Computed values

isolated neutral Sb–Re diatomic system, lowest state found, classical two-body scattering using the repulsive portion of V(R), COM collision energy by scalar-relativistic r²SCAN (remark: not checked against measurements) -> transport cross-section σtr at E = 100 eV 5.68 Å², transport cross-section σtr at E = 300 eV 3.68 Å², transport cross-section σtr at E = 1000 eV 2.11 Å², transport cross-section σtr at E = 3000 eV 1.19 Å²
isolated neutral Rb–Ag diatomic system, lowest state found, classical two-body scattering using the repulsive portion of V(R), COM collision energy by scalar-relativistic ωB97M-V (remark: not checked against measurements) -> transport cross-section σtr at E = 100 eV 4.81 Å², transport cross-section σtr at E = 300 eV 3.07 Å², transport cross-section σtr at E = 1000 eV 1.75 Å², transport cross-section σtr at E = 3000 eV 0.911 Å²
isolated neutral V–Ag diatomic system, lowest state found, classical two-body scattering using the repulsive portion of V(R), COM collision energy by scalar-relativistic Hartree-Fock (remark: not checked against measurements) -> transport cross-section σtr at E = 100 eV 4.13 Å², transport cross-section σtr at E = 300 eV 2.51 Å², transport cross-section σtr at E = 1000 eV 1.38 Å², transport cross-section σtr at E = 3000 eV 0.722 Å²
isolated neutral Al–Pb diatomic system, lowest state found, classical two-body scattering using the repulsive portion of V(R), COM collision energy by scalar-relativistic PBE0 (remark: not checked against measurements) -> transport cross-section σtr at E = 100 eV 4.19 Å², transport cross-section σtr at E = 300 eV 2.57 Å², transport cross-section σtr at E = 1000 eV 1.34 Å², transport cross-section σtr at E = 3000 eV 0.667 Å²
isolated neutral C–Pb diatomic system, lowest state found, classical two-body scattering using the repulsive portion of V(R), COM collision energy by scalar-relativistic ωB97M-V (remark: not checked against measurements) -> transport cross-section σtr at E = 100 eV 2.98 Å², transport cross-section σtr at E = 300 eV 1.76 Å², transport cross-section σtr at E = 1000 eV 0.883 Å², transport cross-section σtr at E = 3000 eV 0.409 Å²
an isolated pair of neutral As and Tl atoms, lowest electronic state found, classical scattering by the repulsive part of the potential, by centre-of-mass energy by scalar-relativistic r²SCAN (remark: not checked against measurements) -> transport cross-section σtr at E = 100 eV 4.91 Å², transport cross-section σtr at E = 300 eV 3.22 Å², transport cross-section σtr at E = 1000 eV 1.85 Å², transport cross-section σtr at E = 3000 eV 1.02 Å²
isolated neutral Si–Zr diatomic system, lowest state found, classical two-body scattering using the repulsive portion of V(R), COM collision energy by scalar-relativistic LDA (remark: not checked against measurements) -> transport cross-section σtr at E = 100 eV 3.80 Å², transport cross-section σtr at E = 300 eV 2.25 Å², transport cross-section σtr at E = 1000 eV 1.08 Å², transport cross-section σtr at E = 3000 eV 0.510 Å²
isolated neutral F–Ni diatomic system, lowest state found, classical two-body scattering using the repulsive portion of V(R), COM collision energy by scalar-relativistic LDA (remark: not checked against measurements) -> transport cross-section σtr at E = 100 eV 2.20 Å², transport cross-section σtr at E = 300 eV 1.27 Å², transport cross-section σtr at E = 1000 eV 0.630 Å², transport cross-section σtr at E = 3000 eV 0.289 Å²
isolated neutral Ru–Xe diatomic system, lowest state found, classical two-body scattering using the repulsive portion of V(R), COM collision energy by scalar-relativistic r²SCAN (remark: not checked against measurements) -> transport cross-section σtr at E = 100 eV 5.48 Å², transport cross-section σtr at E = 300 eV 3.55 Å², transport cross-section σtr at E = 1000 eV 1.97 Å², transport cross-section σtr at E = 3000 eV 1.07 Å²
an isolated pair of neutral Si and La atoms, lowest electronic state found, classical scattering by the repulsive part of the potential, by centre-of-mass energy by scalar-relativistic Hartree-Fock (remark: not checked against measurements) -> transport cross-section σtr at E = 100 eV 4.69 Å², transport cross-section σtr at E = 300 eV 2.67 Å², transport cross-section σtr at E = 1000 eV 1.29 Å², transport cross-section σtr at E = 3000 eV 0.611 Å²
an isolated pair of neutral Mn atoms, lowest electronic state found, classical scattering by the repulsive part of the potential, by centre-of-mass energy by scalar-relativistic PBE0 (remark: not checked against measurements) -> transport cross-section σtr at E = 100 eV 2.81 Å², transport cross-section σtr at E = 300 eV 1.78 Å², transport cross-section σtr at E = 1000 eV 0.992 Å², transport cross-section σtr at E = 3000 eV 0.520 Å²
isolated neutral Se–Hg diatomic system, lowest state found, classical two-body scattering using the repulsive portion of V(R), COM collision energy by scalar-relativistic MP2 (remark: not checked against measurements) -> transport cross-section σtr at E = 100 eV 4.94 Å², transport cross-section σtr at E = 300 eV 3.25 Å², transport cross-section σtr at E = 1000 eV 1.87 Å², transport cross-section σtr at E = 3000 eV 1.02 Å²